Crystal & Space group & Case & Functional & Remark & Result \\
\hline
RuSi & Pm-3m & dissolved Ti, rich limits set by the pure elements or spontaneous vacancies, ignoring other compounds & r²SCAN & this method missed its lab check; this route is in doubt & equilibrium activation energy of diffusion by Ru vacancies, from its most stable site (Ru-rich) 6.33 eV; equilibrium activation energy of diffusion by Ru vacancies, from its most stable site (Si-rich) 5.51 eV \\
Ru2Al3 & I4/mmm & Rh solute, rich limits from the elemental reference phases or the onset of spontaneous vacancy formation, neglecting secondary compound phases & r²SCAN & this method missed its lab check; this route is in doubt & equilibrium activation energy of diffusion by Ru vacancies, from its most stable site (Ru-rich) 5.80 eV; equilibrium activation energy of diffusion by Al vacancies, from its most stable site (Ru-rich) 4.21 eV; equilibrium activation energy of diffusion by Ru vacancies, from its most stable site (Al-rich) 3.89 eV; equilibrium activation energy of diffusion by Al vacancies, from its most stable site (Al-rich) 8.67 eV \\